Computed values

Formula  Space group  System  Theory  Remark  Result
reaction Rh(cod)(Cp)* → Rh(cod)* + (Cp)* on Rh(111)  -  cod: 1,5-cyclooctadiene  r2SCAN+rVV10//rev-vdW-DF2  the same calculation in rev-vdW-DF2 missed its lab check; the path may rise further; only an estimate, as no saddle converged; the slab's lower magnetic state isn't used  E_TS − E_IS, with the adsorbed reactant as initial state 0.50 eV; apparent activation energy relative to the gas-phase reactant -1.43 eV
a free-standing (-111) film of 5 cation layers cut from monoclinic (P21/c) Hf0.5Zr0.5O2  -  Hf and Zr in alternate planes, with 3 NH3 taken up on each face per 44 Å² cell  r2SCAN+rVV10  not checked against measurements; sensitive to the arrangement of H  absolute difference in E_vac between the top and bottom surfaces 0.03 eV; ionisation potential shift relative to the clean slab (measured from the bulk valence band maximum, averaged over the two faces) -2.66 eV
cerium-doped tetragonal-phase HfO2 (P42/nmc), doping level 6.25% of cation sites  -  in-plane lattice fixed to the polar phase's (001) plane at -1% biaxial strain, most stable orientation of this phase, one Hf30Ce2O64 special quasirandom structure  DFT-LDA  not checked against measurements  mean optical dielectric constant 5.40
ruthenium metal (Ru)  #194  isolated 1.07 nm thick (0001) slab, 5 atomic layers thick, top surface covered by an ordered nitrogen overlayer at 7.9 atoms nm⁻²  RPBE on rescaled r2SCAN geometries  not checked against measurements  surface binding energy per adsorbed N atom with respect to ½ N2 (negative if favourable, not ZPE-corrected) -0.34 eV
iridium (Ir)  #225  under [110] uniaxial compressive stress  RPBE  -  true compressive stress at 0.8% compression 4.54 GPa; true compressive stress at 2% compression 12.2 GPa; true compressive stress at 4% compression 27.0 GPa; true compressive stress at 6% compression 44.7 GPa; true compressive stress at 8% compression 65.3 GPa; true compressive stress at 10% compression 88.7 GPa
one He atom on free-standing monolayer h-BN with a four-atom hole (one N and its three neighbours) whose 6 rim atoms each carry one H  -  in its physisorption well  HSE06-D3(BJ) on r2SCAN+rVV10 geometries  -  theoretical E_LUMO − E_HOMO at Γ (74 sheet atoms per periodic cell) 5.57 eV
Ca-Zr co-doped wurtzite Al0.75Sc0.25N with 2.08% Ca and 2.08% Zr on the cation sites  -  unstressed, disorder represented by a single Al34Sc12ZrCaN48 quasirandom cell  HSE06 hybrid DFT  not checked against measurements  a 3.245 Å; unit-cell edge c 5.019 Å
hafnium dioxide (HfO2)  #29  titanium atom occupying a hafnium lattice site paired with an oxygen self-interstitial (Ti_Hf–O_i), most stable geometry for each charge state  DD-r2SCAN  not checked against measurements  charge-state transition level (+2/0) referenced to the VBM 1.36 eV; linear pressure coefficient of ε(+2/0) − E_VBM 4 meV/GPa; pressure dependence of the (+2/0) level depth below E_C, d(E_C − E_T)/dP 7 meV/GPa
atomic F on the W(110) surface  -  1.8 F atoms/nm², most stable site  RPBE on rescaled rev-vdW-DF2 geometries  the same calculation in rev-vdW-DF2 missed its lab check on pure metals  adsorption energy (F taken from gaseous HF minus ½ H2, negative if exothermic) -0.90 eV
isolated slab of 4 cation layers cleaved from bulk rutile TiO2 (P42/mnm) along the (110) plane  -  2×1 cell, with 2 × (O replaced by 2 F) on each face per 38 Å² cell  r2SCAN+rVV10  not checked against measurements  ECoN in cation layer 1 from the surface (mean of both sides) 5.6; ECoN in cation layer 2 from the surface (mean of both sides) 5.8
amorphous In-Ga-Zn oxide (In:Ga:Zn = 1:2:1)  -  O atom (bonded to 2 In and 1 Ga; 2.89 Å from the defect) at an O vacancy holding one H (charge +1; as H on metal; the missing O was bonded to 1 In, 1 Ga and 1 Zn; nearest metals Ga at 1.7 Å, Zn at 1.9 Å, In at 2.9 Å, Zn at 3.5 Å and Ga at 3.5 Å)  LAK on r2SCAN geometries  such values missed their lab check; a learned potential made the glass; includes a lasting rearrangement of the glass  ¹⁷O quadrupolar coupling constant C_Q 4.35 MHz
Mo grown pseudomorphically on Pd(110)  -  -  r2SCAN+rVV10  -  in-plane misfit strain with respect to fcc (110) of the same atomic volume (positive in tension) -1.8 %
H2S on amorphous Si3N4 with fluorine at 4.3 per nm² and NH at 4.3 per nm²  -  adsorbed without dissociation, 0.86/nm²  CCSD(T)-corrected RPA+rSE//r2SCAN+rVV10  not checked against measurements; one small patch, and a learned potential made the glass; the surface is metastable, as it has a lower form  energy of adsorption, negative when adsorption is favorable -0.38 eV
NH adlayer on Si-terminated Mo5Si3(110)  -  A = 1.01 nm²  rev-vdW-DF2  not checked against measurements; the surface itself rearranges  mean formation energy per adsorbate at 11.9 per nm², against NH3(g) and H2(g) -0.32 eV; mean formation energy per adsorbate at 13.9 per nm², against NH3(g) and H2(g) -0.21 eV; mean formation energy per adsorbate at 16.9 per nm², against NH3(g) and H2(g) -0.07 eV
gas-phase dissociative ionization e⁻ + PdCp(OH) → Pd(OH) + Cp⁺ + 2 e⁻  -  -  PBE0-D3(BJ)//ωB97X-D3(BJ)  not checked against measurements; a ground state's spin is unsure  E_th (thermochemical, 0 K) 10.51 eV
wurtzite Al0.75Sc0.25N in which Be replaces 12.5% of the cations and 4.17% of the N sites are left vacant for charge compensation  -  stress-free, Al30Sc12Be6N46 SQS supercell, one configuration, monodomain  HSE06 hybrid DFT  not checked against measurements  piezoelectric coefficient e31 -1.17 C/m2; piezoelectric coefficient e15 -0.19 C/m2; e31,f -1.00 C/m2
amorphous InGaZnO4 of low density (5.24 g/cm³)  -  Ga atom (neighbours O at 1.86, 1.88 and 1.88 Å; H at 1.57 Å; nearest metal Zn at 2.96 Å; 1.57 Å from the defect) at an O vacancy holding one H (charge 0; as H on metal; the missing O was bonded to 2 Ga and 2 Zn; nearest metals Ga at 1.7 Å, Zn at 2.5 Å, Ga at 2.9 Å, In at 3.3 Å and Zn at 3.5 Å)  LAK on r2SCAN geometries  a learned potential made the glass; this form is never the stable one in HSE06  local s spin magnetization inside the PAW sphere 0.004 electrons; spin-up minus spin-down p occupancy of the atom's PAW sphere 0.005 electrons; d spin density integrated over the atom's PAW sphere 0.001 electrons
N dopant at the O site of amorphous In-Ga-O with cation ratio In:Ga = 1:1  -  O site with initial bond lengths O–Ga 1.89, 1.92, 2.20 Å and O–In 2.16 Å, Fermi level at the CBM, chemical potentials from ½N2 and ½O2  r2SCAN meta-GGA  a learned potential made the glass; not checked against measurements, and a related check on crystals missed; a single hole may be bound too weakly; one site in one model  defect formation energy, q = 0 4.93 eV
bond scission of adsorbed CH3NH that gives CH2NH* and H* on copper (111)  -  -  harmonic transition-state theory on r2SCAN+rVV10//rev-vdW-DF2  the same calculation in rev-vdW-DF2 missed its lab check on barriers  log10 of the forward rate constant in s⁻¹ at 200 °C 3.0; log10 of the forward rate constant in s⁻¹ at 300 °C 4.8; log10 of the forward rate constant in s⁻¹ at 400 °C 6.1; log10 of the reverse rate constant in s⁻¹ at 300 °C, per site at unit coverages 6.8
amorphous In2O3  -  H atom (neighbours In at 1.78 Å (which has 4 O), In at 2.25 Å (5 O); nearest O at 2.52 and 2.58 Å) at an O vacancy holding one H (charge +1; as H on metal; the missing O was bonded to 4 In; nearest metals In at 1.8 Å, In at 2.6 Å, In at 2.6 Å, In at 3.6 Å and In at 3.6 Å)  HSE06 on r2SCAN geometries  such values missed their lab check, which had only other elements; a learned potential made the glass; includes a lasting rearrangement of the glass  C_Q(²H) 0.047 MHz; η_Q 0.38
third transition state in the aqueous cleavage of the Si-Si bond of Si(SiH3)2(OH)-SiH3 (a cluster model of silicon) by F⁻  -  6 further explicit waters, etchant at 1 mol/L, associative path; at this point: H transfer  ωB97M-V/SMD//B3LYP-D4  -  q_IAO(central Si) 1.10 e; q_IAO(leaving Si) -0.09 e
amorphous indium gallium oxide with an atomic In:Ga ratio of 3:1  -  O atom (bonded to 3 In at 2.05 to 2.13 Å), quenched structure 3, no defects  r2SCAN meta-GGA  such values missed their lab check; a learned potential made the glass  ¹⁷O quadrupolar coupling constant C_Q 5.58 MHz; η_Q 0.19
amorphous In-Ga-Zn oxide (In:Ga:Zn = 5:1:3)  -  O atom (bonded to 1 Ga and 3 Zn; 3.28 Å from the defect) at an O vacancy (charge 0; the missing O was bonded to 1 Ga and 2 Zn; nearest metals Ga at 1.6 Å, Zn at 1.7 Å, Zn at 1.8 Å, In at 3.0 Å and Ga at 3.4 Å)  LAK on r2SCAN geometries  such values missed their lab check; a learned potential made the glass  ¹⁷O quadrupolar coupling constant C_Q -1.54 MHz
4-atom Cu cluster on bare hexagonal La2O3(0001)  -  most favorable lying-down configuration  r2SCAN+rVV10  -  r_min(Cu-Cu) within the cluster 2.27 Å; min. distance to a surface oxygen atom 1.93 Å; total Bader charge of the cluster -0.02 e; Σm_Hirshfeld over the cluster atoms (spin only) 0.0 Bohr magnetons; adhesion energy of the cluster to the support, without cluster relaxation energy (positive = attractive) 3.67 eV
fluorinated ZnO(10-10) in the wurtzite structure, 11.9×10¹⁴ F/cm²  -  reaction Zn* + 2 F* + PEt3(g) → Zn vacancy + ZnF2(PEt3)(g) at a top Zn atom (originally bonded to 4 F and 1 O), cell area 1.34 nm²  r2SCAN+rVV10  not checked against measurements; the surface is metastable, as it has a lower form  overall reaction energy per atom removed 1.49 eV
wurtzite AlN  P63mc  vacancy of Al, net spin 3 μB at charge 0 and 2 μB at charge -1  HSE06 hybrid DFT  the carrier changes its orbital on the way; such barriers missed their lab check, and real ones can be far lower  classical thermal barrier for hole capture from the 1D configuration-coordinate model, starting charge state -1 0.93 eV; Marcus activation energy for hole capture by the defect in charge state -1 0.73 eV
amorphous Ta2O5 with 4.7×10¹⁴ OH/cm²  -  HfCl4 adsorbed on a full inhibitor layer of butanethiol (bound by BuSH + OH* → C4H9S* + H2O; 3.1 per nm²), less one molecule per cell,, supercell area of 1.27 nm²  transition-state theory on optB88-vdW//r2SCAN+rVV10  not checked against measurements; one patch of a glass that a learned potential made; the slab has a lower form; with estimated vibrations  activation energy of non-dissociative desorption at 250 °C (Arrhenius) 1.82 eV; log10(k_des/s⁻¹) for molecular desorption at 150 °C -4.4; log10(k_des/s⁻¹) for molecular desorption at 250 °C -0.2; log10(k_des/s⁻¹) for molecular desorption at 350 °C 2.6
the I2 stacking fault on (0001) in a random hcp Ru0.917Ti0.083 alloy  -  without segregation  r2SCAN meta-GGA  this method missed its lab check  areal fault energy 508 mJ/m²
a shorted capacitor of polar (Pca21) HfO2 (111) between N-ended MoN(0001) electrodes  -  6 cation planes thick, NiAs-type MoN strained to fit the film, abrupt single-domain model, polarization counted from cubic fluorite  PBEsol on r2SCAN+rVV10 geometries  the same calculation in r2SCAN+rVV10 missed its lab check; the electrode is strained by up to 5.9%; an electrode reconstructed; includes any change in the interface's bonding  Φ_n(P away from electrode) − Φ_n(P toward electrode) 0.19 eV
a 5-layer stack of WSe2 in AbA CaC AbA BaB AcA stacking  -  sites lettered from the bottom, anions in capitals  HSE06 on r2SCAN+rVV10 geometries  not checked against measurements  theoretical E_gap 1.6 eV
gas-phase ion-pair formation e⁻ + LaMeCl2 → LaMeCl⁺ + Cl⁻ + e⁻  -  -  CCSD(T)//ωB97X-D3(BJ)  not checked against measurements  E_th (thermochemical, 0 K) 7.34 eV
the gas-phase dissociative ionization e⁻ + ZnMe(NEtMe) → Zn(NEtMe)⁺ + CH3 + 2 e⁻  -  -  PBE0-D3(BJ)//ωB97X-D3(BJ)  not checked against measurements  E_th (thermochemical, 0 K) 10.21 eV